## WMo2 (space group Fmmm), -1% uniaxial strain along [001]
r2SCAN results
density of electronic states g(E) within roughly 0.2 eV on either side of the Fermi level: 0.483 states/eV per atom
Fermi-surface average of v<sub>F</sub>: 8.206 10⁵ m/s